First-principles data

According to r²SCAN+rVV10, wurtzite Al0.67Sc0.33N doped with Ca on 6.25% of cation sites and charge-compensated by vacancies on 2.08% of the N sites (no applied stress, one SQS realization with cell contents Al29Sc16Ca3N47) has a Q_Bader(Al), mean of 2.49 e, a Q_Bader(Sc), mean of 1.87 e, a Q_Bader(Ca), mean of 1.43 e and a Q_Bader(N), mean of -2.26 e.
According to r²SCAN ΔSCF on r²SCAN+rVV10 geometries, a surface Mo atom (bonded to O and 10 Mo, and to O of the adsorbate; 1.1 Å below the adsorbate-free surface's top heavy atom; one of 2 alike) beside intact adsorbed hexafluoroacetylacetone (enol) on Mo(110), with half a layer of O in threefold hollows (2×1) (coverage 0.89 per nm²) (remark: its lab check passed, but had no case like this; at best metastable, as a reacted form is lower) has a Mo 3d5/2 core-level binding energy (CLBE, Fermi-level reference, aligned to one measured peak) of 228.16 eV, a XPS chemical shift of Mo 3d5/2 from the substrate component of 0.26 eV, a Mo 3d5/2 CLS in the initial-state approximation, relative to the substrate peak of 0.42 eV and a final-state contribution to the Mo 3d5/2 core-level shift relative to the substrate peak of -0.16 eV.